Calculations on the gas-phase reaction ZrCl3(OEt) → ZrHCl3 + MeCHO with PBE0-D3(BJ) (remark: not checked against measurements; the saddle lies below the separated products) yield a one-step enthalpy of the transition state relative to the reactants at 298 K of 217.8 kJ mol⁻¹ and a ΔS‡ (298 K, 1 bar), one step of -2 J/(mol K). With r²SCAN-D4//ωB97X-D3(BJ), we obtain for the reaction of SiF4 with CH3OH to form SiF3OCH3 and HF in the gas phase (remark: the same calculation in ωB97M-V missed its lab check on activation energies) a ΔH‡ (298 K, singlet path, vs. separated reactants) of 65.8 kJ mol⁻¹. With PBE0-D3(BJ)//ωB97M-V, we obtain for the gas-phase reaction BH2(vinyl) → BH3 + C2H2 (remark: not checked against measurements; the saddle lies below the separated products) a one-step enthalpy of the transition state relative to the reactants at 298 K of 167.1 kJ mol⁻¹. Calculations on the gas-phase reaction ZnH(NHtBu) → Zn + tBuNH2 with ωB97M-V//PBE0-D3(BJ) (remark: not checked against measurements; spin-contaminated) yield a one-step enthalpy of the transition state relative to the reactants at 298 K of 271.9 kJ mol⁻¹, a Gibbs free energy of activation at 298 K and 1 bar (one step) of 271 kJ mol⁻¹, a Gibbs free energy of activation at 500 K and 1 bar (one step) of 270 kJ mol⁻¹ and a Gibbs free energy of activation at 700 K and 1 bar (one step) of 271 kJ mol⁻¹. Calculations on the gas-phase reaction GaH2F → GaH + HF with CCSD(T)//PBE0-D3(BJ) (remark: not checked against measurements) yield a one-step enthalpy of the transition state relative to the reactants at 298 K of 234.4 kJ mol⁻¹. With PW6B95-D3(BJ)//ωB97X-D3(BJ), we obtain for the gas-phase protolysis RuF5 + N2H4 → Ru(NH2NH)F4 + HF (remark: the same calculation in ωB97M-V missed its lab check on activation energies) an enthalpy of the doublet transition state relative to the separated reactants at 298 K of -107.6 kJ mol⁻¹. With PW6B95-D3(BJ)//ωB97X-D3(BJ), we obtain for the gas-phase reaction HN(CH3)2 + SiH(OSiH3)3 → H2 + Si(OSiH3)3(N(CH3)2) (second reactant: a molecular model of a hydride; surface modeled: silica) (remark: not checked against measurements) a ΔH‡ (298 K, singlet path, vs. separated reactants) of 103.5 kJ mol⁻¹. Calculations on the gas-phase reaction AsH2(NiPr2) → AsH2(NHiPr) + propene with ωB97M(2)//PBE0-D3(BJ) (remark: not checked against measurements) yield a one-step enthalpy of the transition state relative to the reactants at 298 K of 267.4 kJ mol⁻¹. With CCSD(T)//PBE0-D3(BJ), we obtain for the gas-phase reaction Si(tBu)(OMe)3 → SiH(OMe)3 + Me2C=CH2 (remark: not checked against measurements) a one-step enthalpy of the transition state relative to the reactants at 298 K of 345.4 kJ mol⁻¹. With PW6B95-D3(BJ)//ωB97X-D3(BJ), we obtain for the gas-phase reaction CH3C(O)OH + cyclo[NHSiH2NHSiH2] → CH3C(O)OSiH2NHSiH2NH2 (second reactant: a molecular model of a silazane ring of two Si; surface modeled: silicon nitride) (remark: not checked against measurements; a structure keeps a stray imaginary mode) a ΔH‡ (298 K, singlet path, vs. separated reactants) of -22.9 kJ mol⁻¹. With r²SCAN-D4//PBE0-D3(BJ), we obtain for the gas-phase reaction SiHMe3 + HF → SiHMe2F + CH4 (remark: not checked against measurements; the barrier from the reactants' complex may be much higher) an enthalpy of activation, ΔH‡, at T = 298 K for a single step, with separated reactants as the zero of enthalpy of 128.8 kJ mol⁻¹. With CCSD(T)//ωB97X-D3(BJ), we obtain for the gas-phase oxidative addition of H2O to RhCl(CO) to form RhH(OH)Cl(CO) (remark: the same calculation in ωB97M-V missed its lab check on activation energies; its basis overbinds saddles with such heavy atoms, so the barrier is probably too low) a ΔH‡ (298 K, singlet path, vs. separated reactants) of 26.4 kJ mol⁻¹. Calculations on the gas-phase ligand exchange Ir(CH2CHCH2)(CO)3 + SiH2Cl2 → IrCl(CO)3 + SiH2ClCH2CHCH2 with ωB97M-V//ωB97X-D3(BJ) (remark: not checked against measurements; part of the path wasn't followed, so the barrier may be higher) yield a ΔH‡ (298 K, singlet path, vs. separated reactants) of 103.1 kJ mol⁻¹. Calculations on the gas-phase reaction AlH(CH3)F → Al(CH2)F + H2 with CCSD(T)//PBE0-D3(BJ) (remark: the same calculation in ωB97M-V missed its lab check on main-group barriers) yield an Eyring activation enthalpy at 298 K (single step) of 308.7 kJ mol⁻¹. With PBE0-D3(BJ), we obtain for the gas-phase reaction HfEt4 + H2O → HfEt3(OH) + C2H6 (remark: not checked against measurements; the reactants first form a complex; the barrier from the reactants' complex may be much higher) an enthalpy of activation, ΔH‡, at T = 298 K for a single step, with separated reactants as the zero of enthalpy of -22.6 kJ mol⁻¹ and a single-step activation entropy from isolated reactants at T = 298 K, p = 1 bar of -179 J/(mol K). Calculations on the abstraction RhCl(CO)2(g) + CH3(g) → Rh(CO)2(g) + CH3Cl(g) with PBE0-D3(BJ)//ωB97X-D3(BJ) (remark: the same calculation in ωB97M-V missed its lab check on activation energies) yield an enthalpy of the doublet transition state relative to the separated reactants at 298 K of 23.7 kJ mol⁻¹. Calculations on the gas-phase reaction Mg(OEt)2 + H2O → Mg(OH)(OEt) + EtOH with r²SCAN-D4//PBE0-D3(BJ) (remark: not checked against measurements; the saddle lies below the separated products; the reactants first form a complex; the barrier from the reactants' complex may be much higher) yield an enthalpy of activation, ΔH‡, at T = 298 K for a single step, with separated reactants as the zero of enthalpy of -92.7 kJ mol⁻¹. Calculations on the gas-phase reaction BiH2(NHMe) → BiH3 + HN=CH2 with CCSD(T)//PBE0-D3(BJ) (remark: not checked against measurements) yield a one-step enthalpy of the transition state relative to the reactants at 298 K of 286.2 kJ mol⁻¹. With PW6B95-D3(BJ)//ωB97X-D3(BJ), we obtain for the abstraction TaF5(g) + SiCl3(g) → TaF4(g) + SiCl3F(g) (remark: the same calculation in ωB97M-V missed its lab check on activation energies; a lower saddle may exist; strong spin-orbit coupling is left out) an enthalpy of the doublet transition state relative to the separated reactants at 298 K of 7.4 kJ mol⁻¹. Calculations on the gas-phase reaction SiCl3(NHMe) → SiHCl3 + HN=CH2 with ωB97M-V//PBE0-D3(BJ) (remark: not checked against measurements) yield a one-step enthalpy of the transition state relative to the reactants at 298 K of 334.4 kJ mol⁻¹, a Gibbs free energy of activation at 298 K and 1 bar (one step) of 339 kJ mol⁻¹, a Gibbs free energy of activation at 500 K and 1 bar (one step) of 342 kJ mol⁻¹ and a Gibbs free energy of activation at 700 K and 1 bar (one step) of 345 kJ mol⁻¹. Calculations on the gas-phase reaction MoOCl4 + Si(NH2)(OSiH3)3 → Mo(NHSi(OSiH3)3)(OH)Cl4 (second reactant: a molecular model of an amino group on oxide; surface modeled: silicon oxynitride) with ωB97M-V//ωB97X-D3(BJ) (ωB97X-V for some structures) (remark: not checked against measurements) yield a ΔH‡ (298 K, singlet path, vs. separated reactants) of 142.4 kJ mol⁻¹. Calculations on the gas-phase reaction Ir(EtCp)(chd) + H2 → IrH(chd) + EtCpH (chd: 1,3-cyclohexadiene) with ωB97M-V//PBE0-D3(BJ) (remark: not checked against measurements; the saddle lies below the separated products; oxidative addition wasn't searched) yield an enthalpy of activation, ΔH‡, at T = 298 K for a single step, with separated reactants as the zero of enthalpy of 165.6 kJ mol⁻¹, a ΔG^‡ at 298 K, 1 bar for one step, referenced to isolated reactants of 199 kJ mol⁻¹, a ΔG^‡ at 500 K, 1 bar for one step, referenced to isolated reactants of 222 kJ mol⁻¹ and a ΔG^‡ at 700 K, 1 bar for one step, referenced to isolated reactants of 246 kJ mol⁻¹. Calculations on the gas-phase reaction Si(vinyl)(OMe)3 → SiH(OMe)3 + C2H2 with CCSD(T)//PBE0-D3(BJ) (remark: not checked against measurements) yield a one-step enthalpy of the transition state relative to the reactants at 298 K of 381.8 kJ mol⁻¹. Calculations on the gas-phase oxidative addition Rh(C2H4)2(acac) + HCl → RhH(C2H4)2(acac)Cl (acac: acetylacetonate) with r²SCAN-D4//ωB97X-D3(BJ) (remark: the same calculation in ωB97M-V missed its lab check on activation energies) yield a ΔH‡ (298 K, singlet path, vs. separated reactants) of 30.6 kJ mol⁻¹. With PBE0-D3(BJ)//ωB97X-D3(BJ), we obtain for the gas-phase ligand exchange Pt(MeCp)(CH3)3 + Zn(C2H5)2 → Pt(C2H5)(MeCp)(CH3)2 + Zn(C2H5)(CH3) (remark: not checked against measurements; a far lower saddle may exist) a ΔH‡ (298 K, singlet path, vs. separated reactants) of 159.6 kJ mol⁻¹. With PBE0-D3(BJ), we obtain for the gas-phase reaction Ga(iPr)3 → GaH(iPr)2 + propene (remark: the same calculation in ωB97M-V missed its lab check) a one-step enthalpy of the transition state relative to the reactants at 298 K of 130.1 kJ mol⁻¹ and a ΔS‡ (298 K, 1 bar), one step of -10 J/(mol K). Calculations on the gas-phase reaction Pt(acac)2 + HF → PtF(acac) + Hacac (acac: acetylacetonato) with CCSD(T)//PBE0-D3(BJ) (remark: not checked against measurements; the saddle lies below the separated products; a lower saddle may have been missed; the barrier from the reactants' complex may be much higher) yield an enthalpy of activation, ΔH‡, at T = 298 K for a single step, with separated reactants as the zero of enthalpy of 115.9 kJ mol⁻¹. Calculations on the gas-phase reaction W(OEt)5 → W(OH)(OEt)4 + C2H4 with r²SCAN-D4//ωB97M-V (remark: not checked against measurements; the program warned about an electronic state) yield a one-step enthalpy of the transition state relative to the reactants at 298 K of 206.1 kJ mol⁻¹. Calculations on the abstraction SiH2Cl2(g) + NH2(g) → SiHCl2(g) + NH3(g) with CCSD(T)//ωB97X-D3(BJ) (remark: the same calculation in ωB97M-V missed its lab check on activation energies) yield an enthalpy of the doublet transition state relative to the separated reactants at 298 K of 20.2 kJ mol⁻¹. Calculations on the gas-phase reaction PH2(OiPr) → PH3 + Me2CO with r²SCAN-D4//PBE0-D3(BJ) (remark: not checked against measurements) yield a one-step enthalpy of the transition state relative to the reactants at 298 K of 285.6 kJ mol⁻¹. With r²SCAN-D4//ωB97X-D3(BJ), we obtain for the ligand-exchange pathway from IrCl3 + Zn(C2H5)2 to Ir(C2H5)Cl2 + Zn(C2H5)Cl in the gas phase (remark: not checked against measurements; strong spin-orbit coupling is left out) an activation enthalpy at 298 K relative to the separated reactants on the triplet surface of -63.0 kJ mol⁻¹. With PBE0-D3(BJ), we obtain for the gas-phase reaction AlMeCl2 + HF → AlMeFCl + HCl (remark: not checked against measurements; the saddle lies below the separated products; the reactants first form a complex; the barrier from the reactants' complex may be much higher) an enthalpy of activation, ΔH‡, at T = 298 K for a single step, with separated reactants as the zero of enthalpy of -42.4 kJ mol⁻¹ and a single-step activation entropy from isolated reactants at T = 298 K, p = 1 bar of -137 J/(mol K).